DFT results

r2SCAN+rVV10 run on CsNb3O8 [Cmcm, orthorhombic] finished: volumetric mass density = 4.62 g/cm³, energy relative to competing phases = 13 meV atom⁻¹, atomization energy per atom = 6.54 eV/atom